Calculated properties

DFT (PBEsol) gives a SrZrO3-based perovskite alloy with 1 Ga on the Zr sublattice and 1 F on the O sublattice per 8 formula units (lowest arrangement found, stress-free, space group P1) (remark: not checked against measurements) a lowest non-acoustic phonon frequency at the gamma point (40-atom cell, LO-TO splitting omitted) of 69 cm-1 and a highest long-wavelength optical phonon frequency (40-atom cell, no longitudinal-transverse splitting) of 784 cm-1.
DFT (PBEsol) gives rock-salt MgO with 4 Al for Mg and 2 Mg vacancies per 16 formula units (lowest arrangement found, stress-free, space group C2/m) (remark: not checked against measurements) a lowest non-acoustic phonon frequency at the gamma point (30-atom cell, LO-TO splitting omitted) of 137 cm-1 and a highest long-wavelength optical phonon frequency (30-atom cell, no longitudinal-transverse splitting) of 712 cm-1.
DFT (PBEsol) predicts that perovskite (SrZrO3)_8 containing 1 substitutional Zn at Sr positions (stress-free, space group Pm) (remark: not checked against measurements; its force constants are noisier than usual) has a lowest non-acoustic phonon frequency at the gamma point (40-atom cell, LO-TO splitting omitted) of 72 cm-1 and a highest long-wavelength optical phonon frequency (40-atom cell, no longitudinal-transverse splitting) of 781 cm-1.
DFT (PBEsol) gives perovskite SrHfO3 with 1 Bi for Sr and 1 Na for Sr in 8 formula units (lowest arrangement found, stress-free, space group P1) (remark: not checked against measurements; functionals give different space groups) a lowest non-acoustic phonon frequency at the gamma point (40-atom cell, LO-TO splitting omitted) of 27 cm-1 and a highest long-wavelength optical phonon frequency (40-atom cell, no longitudinal-transverse splitting) of 808 cm-1.
DFT (PBEsol) gives a (100)-oriented anatase TiO2/ZrO2 superlattice (2 and 2 cation planes in turn, stress-free, space group P2/c) (remark: not checked against measurements) a lowest non-acoustic phonon frequency at the gamma point (48-atom cell, LO-TO splitting omitted) of 32 cm-1 and a highest long-wavelength optical phonon frequency (48-atom cell, no longitudinal-transverse splitting) of 828 cm-1.